First-principles data

NaHf3S6 (C2/m)
functional: r²SCAN+rVV10, from the Fermi surface
⟨ħω_p⟩: 2.76 eV

monoclinic Nb₃InO₉ (010) surface (P2₁/c)
functional: r²SCAN+rVV10
surface formation energy: 1.1 J/m^2

CuAu-type GaInAs₂
functional: DD-r²SCANH with spin-orbit coupling
energy by which the lowest direct gap exceeds the band gap with the DD-r2SCANH functional: 0.00 eV

Pb3Ga3SbSi2O14 (P321)
functional: G₀W₀@r²SCAN, with spin-orbit coupling where it matters, at 300 K
valence-band density of states mass from G₀W₀: 1.88 m₀

trigonal AlMoSi (P3₂12)
functional: DFT (r2SCAN)
cell volume per atom: 14 Å^3/atom

FeB-type TiSi (Pnma)
functional: DFT (PBEsol)
intrinsic resistivity at 300 K: 20 μΩ·cm
measured: resistivity 63 μΩ cm (298 K)

ZnSiAsP (I212121)
functional: DFT (r2SCAN)
BTE-calculated LTC along the a axis at 300 K using r2SCAN: 20.62 W/m·K
κ_ph(300 K) parallel to b from the Peierls–Boltzmann equation at the r²SCAN level: 20.12 W/m·K
lattice thermal conductivity along the c axis at 300 K (BTE, r2SCAN): 19.06 W/m·K
thermal-conductivity-weighted median phonon mean free path at 300 K from r2SCAN BTE calculations: 302.5 nm
mean κ_lat at 300 K with no phonon–isotope scattering (r2SCAN phonon BTE): 20.62 W/m·K
proportion of the scattering of heat-conducting phonons due to four-phonon processes at 300 K with the r²SCAN meta-GGA: 6.44 %

Y2ThNi (Pnma)
functional: r²SCAN, with independent particles
Im(ñ) of the film at 193 nm: 1.76
optical constant n of the film at a wavelength of 193 nm: 0.94

orthorhombic SnHgS (Pmn2₁)
functional: hybrid DFT (HSE06)
computed minimum direct band gap: 1.82 eV
crystal density: 6.68 g/cc

triclinic AgSb₂F₁₂ (P-1)
functional: DFT (r2SCAN)
magnetization M: 0.0 μB per atom

trigonal Sc₂NaAsTe₂ (P-3m1), spin polarization neglected
functional: DFT (r2SCAN)
crystal density: 4.76 g/cc
crystal binding energy relative to isolated atoms: 4.20 eV/atom
N(E_F): 0.031 per eV per atom

orthorhombic Cu₃SbS₃ (P2₁2₁2₁)
functional: r²SCAN+rVV10
crystal density: 5.20 g/cc
signed distance to the hull of all other phases (positive above): 43 meV/atom
crystal binding energy relative to isolated atoms: 3.76 eV/atom
measured: Cu3SbS3 (skinnerite, monoclinic, P21/c): density 5.07 g/cm³ (single crystal)

tetragonal Sn₂ZnCaAs₄ (101) surface (I-4)
functional: r²SCAN+rVV10
remark: may be polar
surface formation energy: 0.7 J/m^2

monoclinic Sb₃Te₂S₂ (10-1) surface (C2/m)
functional: r²SCAN+rVV10
vacuum work function: 4.3 eV

rhombohedral CuGePS (R3m), temperature: 600, bands: hse06, doping: 19
functional: Boltzmann transport at a constant relaxation time (r²SCAN's bands fitted to HSE06's, with spin-orbit coupling)
n-type Seebeck coefficient S (10¹⁹ cm⁻³, 600 K, CRTA): -366 μV K⁻¹
transport effective mass at an electron density of 10¹⁹ cm⁻³ and 600 K: 0.29 m₀
N_v*K* for 10¹⁹ electrons/cm³ at T = 600 K: 5.1
maximum n-type power factor at 600 K (τ = 10 fs): 36.2 μW/(cm K²)
maximum n-type power factor along the best axis at 600 K (τ = 10 fs): 49.4 μW/(cm K²)
thermoelectric power factor (PF) anisotropy ratio, best/worst axis, with electron doping optimized for the best axis (T = 600 K): 4.5

cubic InTm₃C (Pm-3m)
functional: DFT (r2SCAN)
crystal density: 9.45 g/cc
signed distance to the hull of all other phases (positive above): -169 meV/atom
N(E_F): 0.07 per eV per atom